First-principles data

HgS3Zn2 (space group P3m1, No. 156); GGA-PBEsol (remark: doubtful); static dielectric constant: 12.8
CaMg2P2 (space group P-3m1); GGA-PBEsol; static dielectric constant: 14.8
BInN2 (space group P-4m2, No. 115), -2% (001) biaxial strain; GGA-PBEsol (remark: doubtful); static dielectric constant: 17.1
Zn4TeSe3 (space group P-43m); LDA (remark: doubtful); static dielectric constant: 10.8
NiSiTi (space group F-43m, No. 216); GGA-PBEsol (remark: doubtful); static dielectric constant: 27.6
Li8O3Se (space group Pm-3m, No. 221); GGA-PBE; static dielectric constant: 14.6
InO7ScSi2 (space group C2, No. 5); GGA-PBEsol; static dielectric constant: 9.8
KNaTe (space group P4/nmm, No. 129); GGA-PBEsol; static dielectric constant: 8.9
B4N3P (space group P-43m, No. 215); GGA-PBEsol; static dielectric constant: 8.4
MgSe4Zn3 (space group I-42m, No. 121); GGA-PBEsol; static dielectric constant: 9.4
AlAsB2P2 (space group I-4m2, No. 119); GGA-PBEsol (remark: doubtful); static dielectric constant: 11.1
Li2Zn2AsP (space group P-4m2), 1 + 1 superlattice; GGA-PBEsol (remark: doubtful); static dielectric constant: 16.4